Computed values

| Formula | Space group | System | Method | DOS within ~0.2 eV of EF [states/eV per atom] |
|---|---|---|---|---|
| Ti4O5 | I4/m | at 3 GPa | GFN1-xTB (tight binding) | 1.848 |